Simulation summary

W$_3$GeSi$_5$(0 1 0) (space group Fmm2), 20.7 Å thin film by r2SCAN+rVV10 → work function 4.34 eV